DFT results

compound; symmetry; system; method; result
SrScAgS3; Cmcm; on the lattice of SrScAgSe3; r2SCAN; "mean nearest-neighbour distance 2.624 Å; average distance from the S site to its first coordination shell 2.722 Å"
Hg2GeSiAs4; I-4; +2% uniaxial strain along [001], other dimensions held; r2SCAN; "mean nearest-neighbour distance 2.468 Å; minimum distance from Ge to its nearest neighbors 2.473 Å; distance from Ge to its farthest first-shell neighbor 2.473 Å"
BaCa2S3; P-3m1, #164; using the BaSr2S3 cell parameters; r2SCAN; "mean nearest-neighbour distance 3.053 Å; mean distance between the calcium site and the 6 closest atoms 3.019 Å"
Ir2RhCu; I-4m2, #119; using the Ir2RhPt cell parameters; r2SCAN; "mean nearest-neighbour distance 2.722 Å; mean distance between the copper site and the 12 closest atoms 2.725 Å"
alpha-PbO2; Pbcn, #60; [001]–[100] shear strain: +2.4%; r2SCAN; "mean nearest-neighbour distance 2.137 Å; minimum distance from O to its nearest neighbors 2.129 Å; distance from O to its farthest first-shell neighbor 2.249 Å"
Ba2CuAu; R3m, #160; using the Ba2CuZn cell parameters; r2SCAN; "mean nearest-neighbour distance 2.988 Å; mean distance between the gold site and the 3 closest atoms 2.612 Å"
SnHg4Se5; I-4, #82; using the SnCd4Se5 cell parameters; HSE06; "mean nearest-neighbour distance 2.686 Å; mean distance between the mercury site and the 4 closest atoms 2.676 Å"
KB2BiO6; R-3; on the lattice of KB2SbO6; r2SCAN; "mean nearest-neighbour distance 1.564 Å; mean distance between the bismuth site and the 6 closest atoms 2.085 Å"
Ag2CdGeSe2Te2; Fmm2, #42; using the Ag2CdSiSe2Te2 cell parameters; PBEsol; "mean nearest-neighbour distance 2.526 Å; mean distance between the germanium site and the 4 closest atoms 2.497 Å"
RuAsSe; P2_1/c, #14; using the FeAsSe cell parameters; HSE06; "mean nearest-neighbour distance 2.352 Å; mean distance between the ruthenium site and the 6 closest atoms 2.367 Å"
Mg2HgZn2Se5; R3m, #160; using the Mg2HgZn2S5 cell parameters; r2SCAN; "mean nearest-neighbour distance 2.404 Å; mean distance between the selenium site and the 4 closest atoms 2.431 Å"
ThSi2-type YSi2; I4_1/amd, #141; [100] axis strained by +3%, remaining dimensions unchanged; r2SCAN; "mean nearest-neighbour distance 2.608 Å; minimum distance from Si to its nearest neighbors 2.366 Å; distance from Si to its farthest first-shell neighbor 2.403 Å"